At the optB86b-vdW on r2SCAN geometries level, interstitial Os in ZrB2 (space group P6/mmm) (remark: not checked against measurements; may not be converged with the cell's size; it pushes an atom of B off its site) shows a solution energy (against bulk Os) of 9.36 eV.